Calculated properties

Ba2SrMn2O8 [R-3m] by PBEsol+U (remark: doubtful: it includes the strain energy of another functional's geometry) => enthalpy of mixing ΔH_mix from the R-3m end members Ba3Mn2O8 and Sr3Mn2O8 11.53 meV per atom